First-principles data

Within r2SCAN on r2SCAN+rVV10 geometries, a free-standing slab model of the (010) surface of polar orthorhombic Pmn2_1 HfO2 containing 6 cation layers (hkl in the 3.4 × 5.1 × 3.8 Å cell setting, 1 H2O/26 Å² adsorbed on each face) (remark: not checked against measurements) is found to have an energy relative to the bulk monoclinic (P21/c) phase and free H2O at 0 K of 233.9 meV per cation and an energy of the crystal that it was cut from relative to the bulk monoclinic (P21/c) phase of 125.0 meV per cation.